Calculated properties

ωB97M-V//ωB97X-D3(BJ) gives gaseous TeMe (name: methyltellurium) a contribution of tellurium 5p atomic orbitals to the molecular orbital that loses an electron on vertical ionization of 97 % and a root-mean-square orbital radius r_rms of the electron removed by vertical ionization of 1.6 angstrom.
ωB97M-V//ωB97X-D3(BJ) predicts that gaseous TeH (name: tellurium monohydride) has a contribution of tellurium 5p atomic orbitals to the molecular orbital that loses an electron on vertical ionization of 100 % and a root-mean-square orbital radius r_rms of the electron removed by vertical ionization of 1.6 angstrom.
ωB97M-V//ωB97X-D3(BJ) gives gaseous TeH(SiH3) (name: hydrido(silyl)tellurium) a contribution of tellurium 5p atomic orbitals to the molecular orbital that loses an electron on vertical ionization of 94 %, a contribution of hydrogen 1s atomic orbitals to the molecular orbital that loses an electron on vertical ionization of 5 % and a root-mean-square orbital radius r_rms of the electron removed by vertical ionization of 1.7 angstrom.
ωB97M-V//ωB97X-D3(BJ) gives gaseous Te(tBu)F (name: (tert-butyl)fluorotellurium) a contribution of tellurium 5p atomic orbitals to the molecular orbital that loses an electron on vertical ionization of 91 %, a contribution of fluorine 2p atomic orbitals to the molecular orbital that loses an electron on vertical ionization of 6 % and a root-mean-square orbital radius r_rms of the electron removed by vertical ionization of 1.6 angstrom.
ωB97M-V//ωB97X-D3(BJ) predicts that gaseous Te(CF3) (name: (trifluoromethyl)tellurium) has a contribution of tellurium 5p atomic orbitals to the molecular orbital that loses an electron on vertical ionization of 96 % and a root-mean-square orbital radius r_rms of the electron removed by vertical ionization of 1.6 angstrom.
ωB97M-V//ωB97X-D3(BJ) predicts that gaseous Te(OH)(OiPr) (name: hydroxo(isopropoxo)tellurium) has a contribution of tellurium 5p atomic orbitals to the molecular orbital that loses an electron on vertical ionization of 88 %, a contribution of oxygen 2p atomic orbitals to the molecular orbital that loses an electron on vertical ionization of 8 % and a root-mean-square orbital radius r_rms of the electron removed by vertical ionization of 1.6 angstrom.
ωB97M-V//ωB97X-D3(BJ) gives gaseous Te(OMe)2 (name: dimethoxotellurium) a contribution of tellurium 5p atomic orbitals to the molecular orbital that loses an electron on vertical ionization of 88 %, a contribution of oxygen 2p atomic orbitals to the molecular orbital that loses an electron on vertical ionization of 8 % and a root-mean-square orbital radius r_rms of the electron removed by vertical ionization of 1.6 angstrom.
ωB97M-V//ωB97X-D3(BJ) predicts that gaseous Te(SiMe3)2 (name: bis(trimethylsilyl)tellurium) has a contribution of tellurium 5p atomic orbitals to the molecular orbital that loses an electron on vertical ionization of 90 %, a contribution of carbon 2p atomic orbitals to the molecular orbital that loses an electron on vertical ionization of 5 % and a root-mean-square orbital radius r_rms of the electron removed by vertical ionization of 1.8 angstrom.